DFT results

At the DFT-PBEsol level, diffusion of the pair of substitutional S and a vacancy on Ru sites along the Σ7 (321)[-111] symmetric tilt grain boundary in CsCl-type RuAl (remark: not checked against measurements; the defect's lowest form includes an antisite, and might come apart) shows a defect segregation energy, E$_{seg}$, from the RuAl bulk to the boundary (negative for attraction) of -1.57 eV.